Calculated properties

Li$_{3}$ScBr$_{6}$ in C2 / r2SCAN+rVV10 / ΔH$_{f}$: -1.82 eV/atom
Sr3NiInO6 in C2/c / r2SCAN+U / m$_{h}$* along c: 1.9 m0 / hole effective mass perpendicular to the bc plane: 8.1 m0 / hole effective mass along the b axis: 9.3 m0
LiLaBi$_{2}$ in P4/nmm / r2SCAN+rVV10 / average Bader volume of Li: 3.9 Å³ / average Bader volume of La: 25.0 Å³ / average Bader volume of Bi: 42.0 Å³
CsNaThF$_{6}$ in P$\bar{3}$ / r2SCAN / avg. Bader charge (Cs): 0.93 e / avg. Bader charge (Na): 0.91 e / avg. Bader charge (Th): 3.04 e / avg. Bader charge (F): -0.81 e